Calculated properties

* HfSiC2 (P3m1): MACE-MPA-0 (machine-learned potential) formation energy -0.11 eV atom⁻¹
* Ga6PSb5 (Cm): PET-OMAD-S (machine-learned potential) formation energy -0.14 eV atom⁻¹
* Pb2BiTaO6 (P4/mmm, no. 123): DFT-LDA formation energy -1.80 eV atom⁻¹
* MgZnO2 (P3m1, no. 156): r²SCAN (remark: doubtful: it includes the strain energy of another functional's geometry) formation energy -2.29 eV atom⁻¹
* LiAuF2 (P4/mmm, no. 123): GGA-PBE formation energy -1.35 eV atom⁻¹
* In2GaAsSb2 (C2/m, no. 12), 50% unlike-species pairs, C2 ordering: PET-MAD-S 1.6 (machine-learned potential) formation energy -0.02 eV atom⁻¹
* Pd3Zn3SnGe (Pm, no. 6): rSCAN (remark: doubtful: it includes the strain energy of another functional's geometry) formation energy -0.30 eV atom⁻¹
* Hg8Se2Te3S3 (Pm, no. 6): GGA-PBE (remark: doubtful) formation energy -0.14 eV atom⁻¹
* LuScGa2O6 (P-3m1): GGA-PBE (remark: doubtful: it includes the strain energy of another functional's geometry) formation energy -2.79 eV atom⁻¹
* wurtzite GaN (P63mc): PBE+D3 formation energy -0.57 eV atom⁻¹; vs experimental value: formation enthalpy -160 kJ/mol
* ScTaO2S2 (R-3m, no. 166): SevenNet-0 (machine-learned potential) formation energy -1.74 eV atom⁻¹
* Pb2TiVO6 (Pmm2, no. 25): GGA-PBE (remark: doubtful: it includes the strain energy of another functional's geometry) formation energy -2.02 eV atom⁻¹
* SnBi (R-3m, no. 166): GGA-PBEsol (remark: doubtful: it includes the strain energy of another functional's geometry) formation energy 0.10 eV atom⁻¹
* Hg6SeSTe4 (C222, no. 21): PBE+D3(BJ) formation energy -0.18 eV atom⁻¹
* KBiRu2O6 (P4/mmm, no. 123): revPBE (remark: doubtful: it includes the strain energy of another functional's geometry) formation energy -0.91 eV atom⁻¹
* WP2 (C2/m): MACE-MPA-0 (machine-learned potential) formation energy -0.39 eV atom⁻¹
* WMnS2Se2 (P3m1, no. 156): GGA-PBE (remark: doubtful: it includes the strain energy of another functional's geometry) formation energy -0.53 eV atom⁻¹
* Mg2HgZnTe4 (Cm, no. 8): PET-OMat-S (machine-learned potential) formation energy -0.58 eV atom⁻¹
* BiNbO4 (bismuth niobate) (Cmmm, no. 65): GGA-PBE formation energy -1.87 eV atom⁻¹
* Ga2CS (P3m1, no. 156): PET-OMat-S (machine-learned potential) formation energy -0.05 eV atom⁻¹
* MnBiS2Cl (C2/m, no. 12): SevenNet-0 (machine-learned potential) formation energy -0.66 eV atom⁻¹
* HfZrVN3 (P-3m1, no. 164), 0% unlike-species pairs, P-3m1 ordering: GGA-PBE formation energy -1.45 eV atom⁻¹
* InScO3 (Pm-3m, no. 221): GGA-PBEsol formation energy -1.82 eV atom⁻¹
* Hg5ZnP2BiAs (Amm2, no. 38): GGA-PBEsol formation energy 0.17 eV atom⁻¹